Computed values

With HSE06, we obtain for Na2LiBiMg2O6 in C2/m a theoretical lowest direct bandgap of 3.84 eV, a theoretical band gap in the presence of spin-orbit coupling of 3.68 eV and a theoretical spin-orbit-corrected direct band-gap energy of 3.85 eV.
With HSE06, we obtain for PaNBr in No. 166 a theoretical lowest direct bandgap of 0.88 eV, a theoretical band gap in the presence of spin-orbit coupling of 0.77 eV and a theoretical spin-orbit-corrected direct band-gap energy of 0.81 eV.
Calculations on alpha-terbium(III) sulfide with HSE06 (remark: 4f levels left out) yield a theoretical lowest direct bandgap of 1.32 eV.
Calculations on the barium magnesium fluoride Ba₂MgF₆ in No. 164 with HSE06 yield a theoretical lowest direct bandgap of 9.84 eV and a theoretical band gap in the presence of spin-orbit coupling of 9.55 eV.